First-principles data

(100) BiIrS surface (Pca2_1), 12.3 Å film by rVV10 => E_vac − E_CBM 4.70 eV
Cs4Cl3Br (I4/mmm), (100) surface, 7.0 Å film by HLE17 => E_vac − E_VBM 6.80 eV